| compound | case | theory | remark | result |
|---|---|---|---|---|
| Si(100)-(2×1):H with H–Si–Si–H dimers | C atom (in C5H5Co; bonded to H, 2 C and Co; one of 5 alike) of the adsorbed product of the step Si-H* + CoCp2 → Si-Co(C5H5)* + CpH, at a coverage of 0.85/nm² | HSE06 ΔSCF on r2SCAN+rVV10 geometries | its lab check passed, but had no case like this; the product may have lower forms; less sure, as electrons probably drifted into a level that the hole pulls down | core-level C 1s binding energy (from the vacuum level of the adsorbate-free surface, calibrated to one measured line) 289.37 eV |
| bare W(110) slab | C atom (in C2H5O; bonded to 3 H and C) of reacted Si(OEt)4 (split into C6H15O3Si (on W) and C2H5O (on W)), at a coverage of 0.88/nm² | RPBE ΔSCF on r2SCAN+rVV10 geometries | its lab check passed, but had no case like this; other products may be lower | core-level C 1s binding energy (from the Fermi level, calibrated to one measured line) 285.01 eV |
| (101)-oriented α-cristobalite SiO2 with a single-silanol surface concentration of 4.9 × 10¹⁴ cm⁻² | C atom (in C4H10Ga; bonded to 2 H, C and Ga; one of 2 alike) of the adsorbed product of the step O-H* + GaEt3 → O-GaEt2* + C2H6, at a coverage of 0.61/nm² | r2SCAN ΔSCF on r2SCAN+rVV10 geometries | its lab check passed, but had no case like this; the product may have lower forms | core-level C 1s binding energy (from the vacuum level of the adsorbate-free surface, calibrated to one measured line) 289.12 eV |
| bare Ru(0001) slab | C atom (in C6H6N; bonded to H and 2 C, and to Ru of the surface; C-C 1.43 to 1.44 Å, C-surface Ru 2.17 Å; one of 3 alike) of the adsorbed product of the step aniline → NHPh* + H* (aniline dissociates at a bond to H), at a coverage of 0.99/nm² | r2SCAN ΔSCF on r2SCAN+rVV10 geometries | its lab check passed, but had no case like this; the product may have lower forms | core-level C 1s binding energy (from the Fermi level, calibrated to one measured line) 284.20 eV |
| hydroxylated (-111) surface of monoclinic HfO2 with 2.3 terminal and 2.3 bridging OH groups per nm² | C atom (bonded to 2 H, N and C) of intact adsorbed BuNH2, at a coverage of 0.76/nm² | r2SCAN ΔSCF on r2SCAN+rVV10 geometries | its lab check passed, but had no case like this | core-level C 1s binding energy (from the vacuum level of the adsorbate-free surface, calibrated to one measured line) 291.04 eV |
| amorphous InGaZnO4 with a surface OH density of 6.9 nm⁻² | C atom (in C6H18N3Ti; bonded to 3 H and N; one of 6 alike) of the adsorbed product of the step O-H* + Ti(NMe2)4 → O-Ti(NMe2)3* + HNMe2, at a coverage of 0.86/nm² | PBEsol ΔSCF on r2SCAN+rVV10 geometries | its lab check passed, but had no case like this; one small patch, and a learned potential made the glass; the surface is metastable, as it has a lower form; the product may have lower forms | core-level C 1s binding energy (from the vacuum level of the adsorbate-free surface, calibrated to one measured line) 290.16 eV |
| bare TiN(100) surface | C atom (in C5H5; bonded to H and 2 C, and to Ti of the surface; one of 2 alike) of the adsorbed product of the step RuCp2 → Ru(C5H5)* + C5H5*, at a coverage of 0.86/nm² | PBEsol ΔSCF on r2SCAN+rVV10 geometries | its lab check passed, but had no case like this; the product may have lower forms | core-level C 1s binding energy (from the Fermi level, calibrated to one measured line) 284.41 eV |
| bare Mo(110) slab | C atom (bonded to H and 2 C, and to 3 Mo of the surface) of intact adsorbed Pt(MeCp)Me3, at a coverage of 0.89/nm² | RPBE ΔSCF on r2SCAN+rVV10 geometries | its lab check passed, but had no case like this; partly dissociated, with a bond stretched by over 18% | core-level C 1s binding energy (from the Fermi level, calibrated to one measured line) 284.41 eV |
| bare Cu(111) slab | C atom (in CCl2; bonded to 2 Cl) of reacted CCl4 (split into CCl2 (on Cu) and 2 × Cl (on Cu)), at a coverage of 1.14/nm² | r2SCAN ΔSCF on r2SCAN+rVV10 geometries | its lab check passed, but had no case like this; other products may be lower | core-level C 1s binding energy (from the Fermi level, calibrated to one measured line) 284.09 eV |
| gaseous trifluoroacetylacetone (enol) (Htfac) | C atom (bonded to O and 2 C; C-O 1.24 Å, C-C 1.41 to 1.54 Å), molecule in vacuo | RPBE ΔSCF on r2SCAN+rVV10 geometries | - | core-level C 1s binding energy (from the vacuum level, calibrated to one measured line) 293.35 eV; core-level C 1s binding-energy shift (relative to C bonded to 4 H in gaseous CH4) 2.51 eV |
| gaseous 2,3-dimethyl-1,3-butadiene (dmbd) | C atom (bonded to 2 H and C; one of 2 alike), molecule in vacuo | r2SCAN ΔSCF on r2SCAN+rVV10 geometries | - | core-level C 1s binding energy (from the vacuum level, calibrated to one measured line) 289.65 eV; core-level C 1s binding-energy shift (relative to C bonded to 4 H in gaseous CH4) -1.20 eV; initial-state part of the C 1s shift (relative to C bonded to 4 H in gaseous CH4) 0.32 eV; final-state (screening) part of the C 1s shift (relative to C bonded to 4 H in gaseous CH4) -1.52 eV |
| amorphous Al2O3 with 7.2 OH per nm² | C atom (bonded to H, 2 C and Mg; one of 2 alike) of intact adsorbed MgCp2, coverage 0.90 per nm² | PBEsol ΔSCF on r2SCAN+rVV10 geometries | its lab check passed, but had no case like this; one small patch, and a learned potential made the glass; the surface is metastable, as it has a lower form; partly dissociated, with a bond stretched by over 18%; a bond of the surface opens | core-level C 1s binding energy (from the vacuum level of the adsorbate-free surface, calibrated to one measured line) 288.02 eV |
| bare CoSi2(111), ending in a Si-Co-Si trilayer | C atom (bonded to H and 2 C; one of 5 alike) of intact adsorbed aniline, coverage 0.91 per nm² | RPBE ΔSCF on r2SCAN+rVV10 geometries | its lab check passed, but had no case like this | core-level C 1s binding energy (from the Fermi level, calibrated to one measured line) 284.43 eV |
| bare NiAl(110) surface | C atom (bonded to O and Mo; one of 4 alike) of intact adsorbed Mo(CO)6, at a coverage of 1.08/nm² | r2SCAN ΔSCF on r2SCAN+rVV10 geometries | its lab check passed, but had no case like this; at best metastable, as a reacted form is lower | core-level C 1s binding energy (from the Fermi level, calibrated to one measured line) 286.23 eV |